The (110) surface of PtGaGe [F-43m] (10.5 Å film) was studied in DFT-LDA, where its workfunction equals 5.0 eV. Within DFT-LDA, neutral V_Si in a sheet of SiBiTe3 (30-atom simulation cell) is found to have a workfunction of 5.5 eV. Within PBEsol+SOC, a (10-10)-cut slab of Y3Ni2CuAl3 (ca. 12 Å thick, in the ordered crystal's own setting) is found to have a workfunction of 3.1 eV. the RhPtNi2(100) surface [No. 119] (d_slab = 3.6 Å) was studied in optB88-vdW, where its workfunction equals 5.2 eV. The (010) surface of Ba3SnCl2 [Immm] (9.9 Å film) was studied in DFT (PBEsol), where its workfunction equals 2.4 eV. the Mg2ZrTi(110) surface [No. 99] (d_slab = 8.4 Å) was studied in SCAN+rVV10, where its workfunction equals 3.6 eV. Within r2SCAN+rVV10, the Zr5TiZn6(010) surface [No. 65] (d_slab = 13.8 Å) is found to have a workfunction of 4.0 eV. Within HSE06 hybrid DFT, the AgAl3(110) surface [No. 129] (d_slab = 6.1 Å) is found to have a workfunction of 4.5 eV. Within HSE06 hybrid DFT, the Hf3Pd5(110) surface [No. 123] (d_slab = 12.0 Å) is found to have a workfunction of 4.0 eV. Within HISS, a neutral Se vacancy (next to 2 Hf and 1 V) in a sheet of HfTiV2Se8 (36-atom cell) (remark: doubtful: this k-mesh is coarse for a metal) is found to have a workfunction of 6.0 eV. the SrCu3Ge2(110) surface [No. 12] (d_slab = 11.6 Å) was studied in vdW-DF3-opt2, where its workfunction equals 3.7 eV. A (10-10)-cut slab of K2AlF6 (about 10 Å thick, orientation given in the ordered crystal's axes, with rubidium in place of the outermost potassium) was studied in TM, where its workfunction equals 6.9 eV. Within DFT (PBEsol), the RhPt8Pd2(100) surface [No. 12] (d_slab = 20.3 Å) is found to have a workfunction of 5.1 eV. The (100) surface of YPdBC [P4/nmm] (7.4 Å film) was studied in DFT (PBEsol), where its workfunction equals 3.5 eV. the ZrRuAl(10-10) surface [No. 189] (d_slab = 21.0 Å) was studied in r2SCAN+SOC, where its workfunction equals 3.9 eV. the ZrIrGa2(010) surface [No. 63] (d_slab = 9.7 Å) was studied in r2SCAN+rVV10, where its workfunction equals 4.0 eV. Within HSE06 hybrid DFT, the Mg5Pt3(100) surface [No. 140] (d_slab = 10.2 Å) is found to have a workfunction of 3.7 eV. Within HSE06 hybrid DFT, the Rh3Cu(11-20) surface [No. 166] (d_slab = 6.7 Å) is found to have a workfunction of 4.6 eV. Within GAM, the (100) surface of CoSn2 [I4/mcm] (6.3 Å film) is found to have a workfunction of 4.0 eV. Within DFT (PBEsol), the ZrMn2P2(100) surface [No. 139] (d_slab = 3.8 Å) is found to have a workfunction of 4.7 eV. the Ni4Zn(110) surface [No. 87] (d_slab = 11.7 Å) was studied in r2SCAN meta-GGA (remark: doubtful), where its workfunction equals 4.4 eV. Within HSE06 hybrid DFT, the Nb2V3Fe(10-10) surface [No. 194] (d_slab = 8.6 Å) is found to have a workfunction of 4.2 eV. Within r2SCAN+SOC, the Au5Ag(10-10) surface [No. 189] (d_slab = 4.3 Å) (remark: doubtful) is found to have a workfunction of 5.3 eV. Within r2SCAN meta-GGA, a (110)-cut slab of MnNi2Al3 (around 8 Å in thickness) is found to have a workfunction of 4.8 eV.